{"formula": "non-crystalline SiO₂ of normal mass density from a bond-switching simulation", "case": "one Ne atom, at the saddle point of the hop through one cell's limiting aperture, a ring window of 7 Si and 7 O atoms, centered 2.41 Å from the closest atom of the undeformed glass, nearest contact Ne–O 2.49 Å", "xc": "r2SCAN+rVV10", "remark": "the glass is a bond-switching model", "Bader charge of Ne [e]": -0.02, "largest displacement of an atom of the glass [Å]": 0.11, "strain energy of the glass [eV]": 0.03}
{"formula": "FSG (SiOF) with 7 at.% F (modeled as Si₃₆F₈O₆₈)", "case": "one Ne atom, energetically preferred site in one glass model, centered 3.12 Å from the nearest atom of the unperturbed network, closest approach Ne–F at 3.14 Å, guest at rest", "xc": "r2SCAN+rVV10", "remark": "the glass is a bond-switching model", "Bader charge of Ne [e]": -0.01, "largest displacement of an atom of the glass [Å]": 0.03, "strain energy of the glass [eV]": 0.00}
{"formula": "amorphous-phase AlN", "case": "one Ne atom, energetically preferred site in one glass model, centered 2.26 Å from the nearest atom of the unperturbed network, closest approach Ne–N at 2.39 Å, guest at rest", "xc": "r2SCAN+rVV10", "remark": "a learned potential made the glass", "Bader charge of Ne [e]": -0.09, "largest displacement of an atom of the glass [Å]": 0.14, "strain energy of the glass [eV]": 0.12}
{"formula": "porous OSG (SiCOH) network of composition Si₂₇C₁₈O₄₅H₅₄ with three Si atoms for every two methyl groups", "case": "one Ne atom, energetically preferred site in one glass model, centered 2.69 Å from the nearest atom of the unperturbed network, closest approach Ne–H at 2.75 Å, guest at rest", "xc": "r2SCAN+rVV10", "remark": "the glass is a bond-switching model", "Bader charge of Ne [e]": -0.01, "largest displacement of an atom of the glass [Å]": 1.80, "strain energy of the glass [eV]": 0.00}